SOGGA predicts that a (010)-oriented film of MgLa2IrO6 (t ≈ 8 Å, outermost O atoms replaced with Se) has a work function of 4.6 eV.